At the r2SCAN with HSE06 band edges level, a vacant P site in marcasite-type iron diphosphide (space group Pnnm, orthorhombic) shows an emission linewidth at room temperature for hole capture by the 0 charge state of 0.27 eV.
At the r2SCAN with HSE06 band edges level, an O interstitial in MgBi2O4 (space group C2/m, monoclinic) shows a 300 K emission peak width (FWHM) for capture of a CBM electron by the -1 charge state of 0.54 eV.